Simulation summary

compound	space group	theory	result
LaTiNbO6	No. 163	r2SCAN	bulk over shear modulus 2.66; longitudinal sound speed 6.58 km/s; transverse sound speed 3.30 km/s; mean sound speed 3.70 km/s; Debye temperature 462 K; minimum lattice thermal conductivity 1.3 W/(m K)
Y2Cu3Ga5	No. 72	r2SCAN	colour CIELAB (L*) 76; colour CIELAB (a*) -3; colour CIELAB (b*) 0.00; colour CIELAB (C*) 3
La2NiPd3Ga2	No. 156	r2SCAN	interband ε2 (0.5 eV) 80; interband ε2 (0.75 eV) 38; interband ε2 (1 eV) 21; interband ε2 (1.25 eV) 13; interband ε2 (1.5 eV) 12; interband ε2 (2 eV) 12
Sc2TiS4	C2/m	HSE06	calculated least direct gap 1.45 eV
Sr2AuP2	No. 12	r2SCAN+rVV10	interband ε2 (3 eV) 11; interband ε2 (5 eV) 6.0
CeAgSi2	Cmcm	r2SCAN	field gradient Vzz (Ag) -3.27 ×10²¹ V/m²; field gradient's asymmetry (Ag) 0.28
Li2HgCdI6	No. 146	r2SCAN+rVV10	mean Bader charge (Li) 0.90 e; mean Bader charge (Hg) 0.48 e; mean Bader charge (Cd) 0.89 e; mean Bader charge (I) -0.53 e
La2Nb2Ge2N	No. 139	r2SCAN	bulk modulus 103 GPa
Hf2NiRhCu2Al2	P-4m2	r2SCAN	field gradient Vzz (Al) -0.16 ×10²¹ V/m²; field gradient's asymmetry (Al) 0.33; quadrupole coupling size (Al) 0.567 MHz; highest NQR line (Al) 0.167 MHz
Ba2V3O8(OH)	No. 11	r2SCAN+U	largest spin moment within a sphere 1.52 μB; mean spin splitting in the top 1 eV of filled states 0.002 eV; mean spin splitting in the bottom 1 eV of empty states 0.010 eV; best other order less best altermagnet 0.0 meV per magnetic atom
LaAu6Al	No. 123	r2SCAN	permittivity at 633 nm (ε1) -9.4; permittivity at 633 nm (ε2) 12
BrF	P212121	HSE06	calculated least direct gap 3.43 eV; calculated band gap with spin-orbit coupling 3.38 eV
PbHfBr6	No. 12	r2SCAN+rVV10	mean Bader basin volume (Pb) 25.1 Å³; mean Bader basin volume (Hf) 12.6 Å³; mean Bader basin volume (Br) 37.6 Å³
YCoGa2	No. 65	r2SCAN	electrons per atom (filled shells, Ga 4p) 2.4; band centre from the Fermi level (filled shells, Ga 4p) -2.82 eV
YFeIrO6	No. 163	r2SCAN+U	energy above hull 168 meV/atom; density 6.92 g/cm³; formation energy with spin-orbit coupling -1.799 eV/atom
Hf2(PO4)2(SeO4)	No. 9	r2SCAN	volume 16 Å³ per atom
NaCd2MnBr8	No. 10	r2SCAN+U+rVV10	calculated band gap 0.6 eV
CuAl2-type Ta2Ni	-	r2SCAN	electrons per atom (filled shells, Ta 5d) 4.1; band centre from the Fermi level (filled shells, Ta 5d) -2.23 eV; electrons per atom (filled shells, Ni 3d) 8.7; band centre from the Fermi level (filled shells, Ni 3d) -2.83 eV
ZrMnNiAl5	No. 107	r2SCAN	magnetisation 0.31 T; spin polarisation at Fermi level -66 %
Sr3CePu2N6	No. 12	r2SCAN	nearest neighbours (Pu–N) 2.39 Å; nearest neighbours (Ce–N) 2.42 Å; nearest neighbours (Sr–N) 2.68 Å
Sc2NbC2	R-3m	r2SCAN	volume 15 Å³ per atom
Cr(PO4)F	No. 2	r2SCAN+U	calculated band gap 0.2 eV
Rb3Ca2Br3Cl4	No. 71	r2SCAN+rVV10	hole mass (along b) 1.4 m_e
LaMg14Al	Amm2	r2SCAN	bulk modulus 39 GPa